DFT results

crystal  symmetry  method  calculated Eg [eV]
wurtz-stannite Ag2HgGeS4  Pmn21  DFT (r2SCAN)  0.62